Simulation summary

A P-for-O substitution (site 1 of 3) in ordered Ge0.25Si0.75O2 (space group #65) (1 of 16 replaced) was studied in DFT-PBE, where its net spin moment of the cell equals 1 μB and its largest spin moment on one atom equals 0.346 μB.
Within revTPSS, Cl substituting for O (site 3 of 5) in TiO2 (space group C2) (1 in 16) is found to have a net spin moment of the cell of 1 μB and a largest spin moment on one atom of 0.366 μB.
A Bi-for-Te substitution in zincblende CdTe (space group #216) (1 of 16 replaced) was studied in DFT-PBEsol (remark: doubtful), where its net spin moment of the cell equals 0.152 μB and its largest spin moment on one atom equals 0.018 μB.
Within DFT-PBEsol, a neutral Y vacancy defect (4-fold site) in LuY2LaO6 (space group #6) (supercell of 30 atoms) (remark: doubtful) is found to have a net spin moment of the cell of 3 μB.
Within optB88-vdW, a C-for-N substitution (next to 4 Sc and 2 Y) in Sc2YN3 (space group #63) (doped with 8.33% carbon) (remark: doubtful) is found to have a net spin moment of the cell of 0.181 μB and a largest spin moment on one atom of 0.048 μB.
A neutral N vacancy (site 1 of 4) in InAl3N4 (space group P3m1) (32-atom cell) was studied in DFT-HSE06 (remark: doubtful), where its net spin moment of the cell equals 1 μB.
A Fe-for-Ti substitution in SnTiBa2O6 (space group #25) (1 of 4 replaced) was studied in DFT-PBE, where its net spin moment of the cell equals 4 μB and its largest spin moment on one atom equals 2.752 μB.
Within DFT-r2SCAN, Ti substituting for V (site 2 of 2) in a sheet of V2MoO8 (1 in 6) is found to have a net spin moment of the cell of 1 μB and a largest spin moment on one atom of 0.415 μB.
Within DFT-PBEsol, an O-for-Cl substitution (next to 1 Ag and 3 Li) in AgLiCl2 (space group #160) (1 of 14 replaced) is found to have a net spin moment of the cell of 0.982 μB and a largest spin moment on one atom of 0.185 μB.
Within revPBE+D3(BJ), a Sb-for-Se substitution (site 7 of 7) in Ga4BaSe7 (space group #7) (1 of 14 replaced) (remark: doubtful) is found to have a net spin moment of the cell of 0.333 μB and a largest spin moment on one atom of 0.194 μB.
A neutral O vacancy (site 2 of 6) in CaMn2Si4O12 (space group C2) (38-atom cell) was studied in DFT-HSE06, where its net spin moment of the cell equals 16 μB and its largest spin moment on one atom equals 3.318 μB.
A Si-for-As substitution (site 3 of 3) in ordered InP0.5As0.5 (space group #156) (doped with 8.33% silicon) was studied in DFT (LDA) (remark: doubtful: the moment doesn't fit the electron count, so bands are partly filled on this k-mesh), where its net spin moment of the cell equals 0.650 μB and its largest spin moment on one atom equals 0.080 μB.
A Zr-for-Nb substitution in NbTaLi2O6 (space group #146) (1 of 4 replaced) was studied in DFT-PBEsol (remark: doubtful), where its net spin moment of the cell equals 0.999 μB and its largest spin moment on one atom equals 0.109 μB.
A Bi-for-Sr substitution in ZnSr2N2 (space group #139) (1 of 10 replaced) was studied in DFT-PBEsol, where its net spin moment of the cell equals 0.999 μB and its largest spin moment on one atom equals 0.198 μB.
Within r2SCAN+rVV10, a Bi-for-Ge substitution (site 2 of 2) in ordered Ge2.5Si0.5N4 (space group #82) (doped with 10% bismuth) is found to have a net spin moment of the cell of 0.926 μB and a largest spin moment on one atom of 0.142 μB.
A B-for-Si substitution in ordered Ge0.5Si0.5O2 (space group #65) (1 of 4 replaced) was studied in DFT-PBE (remark: doubtful: the moment doesn't fit the electron count, so bands are partly filled on this k-mesh), where its net spin moment of the cell equals 0.648 μB and its largest spin moment on one atom equals 0.161 μB.
Neutral interstitial O in NiO (space group #166) (supercell of 28 atoms) was studied in DFT-PBE (remark: doubtful), where its net spin moment of the cell equals 0.001 μB.
Within DFT-PBEsol, a Ge-for-In substitution in InLiRbCsCl6 (space group #216) (1 of 4 replaced) (remark: doubtful) is found to have a net spin moment of the cell of 0.997 μB.
Within PBE+D3(BJ), a B-for-C substitution in SiC (space group #119) (12.5% B doping, +0.5% biaxial strain in the (001) plane) (remark: doubtful) is found to have a net spin moment of the cell of 0.089 μB and a largest spin moment on one atom of 0.020 μB.
Within DFT-PBE, a neutral Mg vacancy defect (site 1 of 4) in MgS (space group #186) (supercell of 48 atoms) is found to have a net spin moment of the cell of 2 μB and a largest spin moment on one atom of 0.443 μB.
Within DFT-r2SCAN, a N-for-O substitution in calcite CaCO3 (space group #167) (1 of 24 replaced) is found to have a net spin moment of the cell of 1 μB.
Within rSCAN, a neutral Ca vacancy defect in CaLiN (space group #62) (supercell of 24 atoms) is found to have a net spin moment of the cell of 2 μB and a largest spin moment on one atom of 0.462 μB.
Within DFT-r2SCAN, a neutral I-on-Cl antisite defect in H12CrN4Cl2I (space group #12) (supercell of 40 atoms) is found to have a net spin moment of the cell of 6 μB and a largest spin moment on one atom of 2.954 μB.
A N-for-O substitution in TiZrBa2O6 (space group #225) (doped with 16.7% nitrogen) was studied in PBEsol+U, where its net spin moment of the cell equals 1 μB and its largest spin moment on one atom equals 0.594 μB.